Calculated properties

* AsSbS₃, 2D sheet: PET-MAD-S 1.6 (machine-learned potential) E_f -0.13 eV atom⁻¹
* hexagonal MnZn₃ [P6̄m2, hexagonal]: PET-OMat-S (machine-learned potential) (remark: not the ground state) E_f 0.05 eV atom⁻¹
* FePb2TaO6 [Fm-3m]: GGA-PBE (remark: doubtful: it includes the strain energy of another functional's geometry) E_f -1.89 eV atom⁻¹
* tetragonal ordered RuGe₀.₅Si₀.₅ [P4/mmm, tetragonal]: GGA-PBEsol E_f -0.49 eV atom⁻¹
* rhombohedral SrZrO₃ [R3m, rhombohedral]: LAK E_f -3.61 eV atom⁻¹; vs experiment: SrZrO3 (Pnma): formation enthalpy -1767.3 kJ/mol (298 K)
* Sn3GeS2Se6 [P-3m1]: PET-OMat-S+D3(BJ) (machine-learned potential) E_f -0.35 eV atom⁻¹
* orthorhombic InBN₂ [Amm2, orthorhombic]: rev-vdW-DF2 E_f 0.07 eV atom⁻¹
* orthorhombic AuSn₈Sb [C222, orthorhombic]: PET-OMAD-S (machine-learned potential) E_f -0.01 eV atom⁻¹
* SiC [C2]: RPBE (remark: doubtful: it includes the strain energy of another functional's geometry) E_f 0.45 eV atom⁻¹; vs experiment: SiC (phase not stated): formation enthalpy -15 kcal/mol, or -0.325 eV/atom (298 K)
* trigonal PbSiP₂ [P3m1, trigonal]: PET-MAD-S 1.6 (machine-learned potential) (remark: doubtful: it includes the strain energy of another functional's geometry) E_f 0.00 eV atom⁻¹
* Mo₃SnS₈, 2D sheet: PET-MAD-S 1.6 (machine-learned potential) (remark: doubtful: it includes the strain energy of another functional's geometry) E_f -0.61 eV atom⁻¹
* triclinic Fe₃NiCr₈O₁₆ [P1, triclinic]: PBE+U E_f -2.14 eV atom⁻¹